- SnPb$_{5}$SeTe$_{5}$ in Pm: DFT (PBEsol) ΔE$_{f}$ -0.38 eV atom⁻¹
- CoTeMoO$_{6}$ in P2$_{1}$2$_{1}$2: hybrid DFT (HSE06) (remark: not the ground state) calculated E$_{gap}$ 3.29 eV